{"formula": "Pca2_1 HfO2 (011) slab in vacuum (6 cation layers)", "case": "polarization along c, 1 F⁻ adsorbed on the positive surface and 1 O replaced by F on the negative surface per 37 Å² cell", "xc": "LDA on r2SCAN+rVV10 geometries", "remark": "not checked against measurements", "surface energy (mean of both faces, relative to the crystal and free HF and H2O at 0 K) [J/m2]": 1.14, "energy relative to the bulk monoclinic (P21/c) phase and free HF and H2O at 0 K [meV per cation]": 489.9, "energy of the crystal that it was cut from relative to the bulk monoclinic (P21/c) phase [meV per cation]": 48.6, "energy change from the bare film (per pair of charges put on the faces, taking up HF and giving off H2O, negative if favorable) [eV]": -4.396, "vacuum level at the polarization's positive face minus that at its negative face [eV]": 1.80}
{"formula": "Pca2_1 Hf0.5Zr0.5O2 (110) slab in vacuum (16 cation layers)", "case": "P ∥ c, alternating Hf/Zr planes, unpassivated", "xc": "PBEsol on r2SCAN+rVV10 geometries", "remark": "not checked against measurements", "surface energy (mean of both faces) [J/m2]": 1.59, "energy relative to the bulk monoclinic (P21/c) phase [meV per cation]": 284.7, "energy of the crystal that it was cut from relative to the bulk monoclinic (P21/c) phase [meV per cation]": 55.8, "magnitude of the difference between its faces' vacuum levels [eV]": 0.01}
{"formula": "a free-standing (010) film of 5 cation layers cut from monoclinic (P21/c) ZrO2", "case": "bare", "xc": "PBEsol on r2SCAN+rVV10 geometries", "remark": "not checked against measurements; it may have no barrier to the lower form; only metastable", "surface energy (mean of both faces) [J/m2]": 1.65, "energy relative to the bulk monoclinic (P21/c) phase [meV per cation]": 551.5, "magnitude of the difference between its faces' vacuum levels [eV]": 0.16}